{"formula": "NaI (100) with a TiSb2 (110) overlayer, lattice match 2", "xc": "r2SCAN+rVV10", "remark": "this method failed a lab check: work of separation", "work of separation W_sep [J m⁻²]": 0.272}